Calculated properties

Within MS-B86bl, Sn8Ge2S9Se (P1) (remark: doubtful: the k-points may have missed a band edge, or a crossing of bands) is found to have a calculated gap between filled and empty levels of 0.084 eV.